Computed values

formula, symmetry, method, density [g/cm³]
hexagonal Y3Ni11Ge4, P6_3/mmc, r²SCAN, 7.94
tetragonal Ce(IO3)4, P4_2/n, r2SCAN+rVV10, 5.48
orthorhombic CaLaGa3O7, Cmm2, r²SCAN, 4.99
tetragonal AgNiPdF6, P4_2nm, r2SCAN+U, 5.43